When KTaTeO6 (P-31c) is calculated with r²SCAN shifted to the HSE06 gap, the index of refraction at 589 nm for light polarized perpendicular to the c-axis is 1.88 and the refractive index nc at 589 nm is 1.74. We ran r²SCAN+U+rVV10 shifted to the HSE06 gap on KSr2TiCl8 (P2/m) and found that its absorption threshold for vertical transitions at α = 1 μm⁻¹ is 4.47 eV, its computed offset of the absorption onset above the band gap is 1.68 eV, its absorption threshold for vertical transitions at α = 10 μm⁻¹ is 4.91 eV, its coefficient of direct absorption for 589 nm light is 0.00 per μm and its theoretical maximum power conversion efficiency of a 0.5 μm thick solar cell from direct absorption is 0.0 %. When C24H20BCs (I-42m) is calculated with r²SCAN+rVV10, the bulk-to-shear modulus ratio is 2.19, the speed of longitudinal sound waves is 3.11 km/s, the transverse acoustic velocity is 1.66 km/s, the vm is 1.85 km/s, the Debye temperature is 248 K and the glass limit of κ_lat is 0.72 W/(m·K). We ran r²SCAN+rVV10 on La6Ir2TeSe3 (C2/m) and found that its La–Ir nearest-neighbor distance is 2.82 angstrom, its La–Se nearest-neighbor distance is 3.02 angstrom and its La–Te nearest-neighbor distance is 3.18 angstrom.